DFT results

With r2SCAN meta-GGA, we obtain for DyAl3B4O12 (R32) an E_form of -3.1 eV atom⁻¹.
Calculations on SnTiO3 (P2_1/m) with r²SCAN+rVV10 yield an E_form of -2.5 eV atom⁻¹.
Calculations on La2OSeF2 (R-3m) with r2SCAN meta-GGA yield an E_form of -3.8 eV atom⁻¹.
As measured, SeO2 (P42/mbc) has a formation enthalpy of -53.8 kcal/mol (298 K). With r²SCAN+rVV10, we obtain for β-SeO2 an E_form of -0.8 eV atom⁻¹.
Calculations on Sc4V2O9 (P-3c1) with r²SCAN+U yield an E_form of -3.4 eV atom⁻¹.
With r²SCAN+rVV10, we obtain for Gd2Cl3 (C2/m) an E_form of -2.2 eV atom⁻¹.
Calculations on UAuRbTe3 (Cmcm) with r²SCAN+rVV10 yield an E_form of -0.9 eV atom⁻¹.
Calculations on Ca3SeS2 (P-3m1) with r2SCAN meta-GGA yield an E_form of -2.4 eV atom⁻¹.
With r2SCAN meta-GGA, we obtain for BiMg2VO6 (Cmcm) an E_form of -2.5 eV atom⁻¹.
With r²SCAN+rVV10, we obtain for InSbS (Cm) an E_form of -0.4 eV atom⁻¹.
With r²SCAN+rVV10, we obtain for NbSbF10 (P-1) an E_form of -2.9 eV atom⁻¹.
Calculations on Ru3CaO12 (R3c) with r2SCAN meta-GGA yield an E_form of -1.0 eV atom⁻¹.
With r²SCAN+rVV10, we obtain for La2Te5 (Cmcm) an E_form of -1.4 eV atom⁻¹.
With r²SCAN+U, we obtain for GeV3O9 (Cc) an E_form of -2.2 eV atom⁻¹.
With r2SCAN meta-GGA, we obtain for AlCu2BSe4 (I-4) an E_form of -0.5 eV atom⁻¹.
Calculations on Li4SrN2 (I41/amd) with r2SCAN meta-GGA yield an E_form of -0.5 eV atom⁻¹.
Calculations on orthorhombic perovskite MnNaF3 with r²SCAN+U yield an E_form of -3.0 eV atom⁻¹.
Calculations on MgGeP2 (P-4m2) with r2SCAN meta-GGA yield an E_form of -0.3 eV atom⁻¹.
Calculations on GaIn3F6 (Fmmm) with r2SCAN meta-GGA yield an E_form of -2.2 eV atom⁻¹.
Calculations on elpasolite InNaCs2F6 with r2SCAN meta-GGA yield an E_form of -3.0 eV atom⁻¹.
With r2SCAN meta-GGA, we obtain for Hf2(CN2)N2 (P-3m1) an E_form of -1.3 eV atom⁻¹.
Calculations on SnCoS (Pmn2_1) with r2SCAN meta-GGA yield an E_form of -0.3 eV atom⁻¹.
With r2SCAN meta-GGA, we obtain for Ru3TiBa4O12 (R-3m) an E_form of -2.4 eV atom⁻¹.
Calculations on Mn3O2(BO3) (Pbam) with r²SCAN+U yield an E_form of -2.2 eV atom⁻¹.
With r2SCAN meta-GGA, we obtain for CuHo3SiS7 (P6_3) an E_form of -1.8 eV atom⁻¹.
Calculations on NaK3P2O6F2 (P-3m1) with r2SCAN meta-GGA yield an E_form of -2.6 eV atom⁻¹.
Calculations on Mg7Ba6H26 (Immm) with r2SCAN meta-GGA yield an E_form of -0.5 eV atom⁻¹.
With r2SCAN meta-GGA, we obtain for CrBa3O6 (Cmc2_1) an E_form of -2.6 eV atom⁻¹.
With r²SCAN+U, we obtain for RuMn2Ba3O9 (R3m) an E_form of -2.4 eV atom⁻¹.
Calculations on ThCr2Si2-type Co2LaP2 (I4/mmm) with r2SCAN meta-GGA yield an E_form of -1.0 eV atom⁻¹.
Experimentally, NiFe2O4 (trevorite, Fd-3m) has a formation enthalpy of -258.1 kcal/mol. Calculations on inverse spinel NiFe2O4 (Imma) with r²SCAN+U yield an E_form of -1.6 eV atom⁻¹.
With r²SCAN+U, we obtain for CrIn3O6 (R-3) an E_form of -2.0 eV atom⁻¹.